Simulation summary

FeSbS (P2$_1$/c) by r2SCAN+rVV10 -> formation energy -0.29 eV/atom
Zr$_5$C$_3$As$_2$ (R-3m) by DFT (r2SCAN) -> formation energy -1.12 eV/atom
Ga2GeSe (I-42d) by HSEsol -> volume 23.2 Å³/atom
intermetallic Sc$_4$Zn (110) (C2/m) by DFT-PBEsol -> surface energy 1.39 J/m2
Ge$_3$TeSe$_2$ (P3m1) by r2SCAN+rVV10 -> lattice thermal conductivity along a at 300 K by the Boltzmann equation in r2SCAN 2.55 W/(m K), lattice thermal conductivity along b at 300 K by the Boltzmann equation in r2SCAN 2.55 W/(m K), lattice thermal conductivity along c at 300 K by the Boltzmann equation in r2SCAN 1.23 W/(m K), free path beyond which half of the heat is carried at 300 K by the Boltzmann equation in r2SCAN 7.8 nm, mean lattice thermal conductivity with one isotope of each element at 300 K by the Boltzmann equation in r2SCAN 2.14 W/(m K), share of the heat-carrying phonons' scattering that is by four-phonon collisions at 300 K by the Boltzmann equation in r2SCAN 10.4 %
intermetallic LiSrCd$_4$ (P-6m2) by DFT (r2SCAN) -> density 6.20 g/cm³, energy above competing phases 15 meV/atom, cohesive energy 1.57 eV/atom, states at Fermi level 0.54 per eV per atom
Ba$_3$Ge$_2$N$_2$ (P2$_1$/m) by DFT (r2SCAN) -> shear modulus 23 GPa, Young's modulus 60 GPa
SrGaGe (P63/mmc) by rev-vdW-DF2 -> formation energy -0.59 eV/atom